Computed values

La–Gd co-doped polar o-phase ZrO2 (Pca2_1) with La on 3.12% and Gd on 3.12% of cation sites, compensated by vacancies on 1.56% of O sites, cell and ions relaxed to zero stress, single Zr30LaGdO63 SQS cell, single-domain state, 1 along the long axis, 3 along P measured from the fluorite phase by PBEsol (remark: not checked against measurements) → elastic stiffness constant C11 344 GPa, elastic stiffness constant C22 346 GPa, elastic stiffness constant C33 343 GPa, elastic stiffness constant C23 116 GPa, elastic stiffness constant C13 109 GPa, elastic stiffness constant C12 137 GPa